First-principles data

one O atom on free-standing graphene with a four-atom hole (one C and its three neighbours) whose 6 rim atoms each carry one H | r²SCAN+rVV10 (remark: only between two bound sites, not for getting free) | zero-point-energy correction to the through-sheet barrier measured from the adsorption minimum -0.06 eV
one Br atom on free-standing graphene with a single C vacancy whose 3 rim atoms are replaced by N | r²SCAN+rVV10 (remark: bonds of the sheet break open; the atom probably desorbs more easily than it passes) | zero-point-energy correction to the through-sheet barrier measured from the adsorption minimum 0.02 eV
P/1H-WS2 (one P atom, free-standing monolayer, one top-side V_S) | r²SCAN+rVV10 (remark: bonds of the sheet break open; new bonds form within the sheet; a lower path may be missing; the atom probably desorbs more easily than it passes) | zero-point correction to the barrier to pass through the sheet from where it lands (from above) -0.01 eV
one P atom on free-standing monolayer 1H-MoS2 with two S vacancies, one in each face and as close as they can be | r²SCAN+rVV10 (remark: bonds of the sheet break open; only between two bound sites, not for getting free; leaving the opening costs more) | zero-point-energy correction to the through-sheet barrier measured from the adsorption minimum 0.00 eV
one P atom on freestanding h-BN monolayer with a V_B defect having its 3 rim sites occupied by substitutional O | r²SCAN+rVV10 (remark: bonds of the sheet break open; the atom probably desorbs more easily than it passes; assumes that the spin changes freely) | zero-point-energy correction to the through-sheet barrier measured from the adsorption minimum 0.05 eV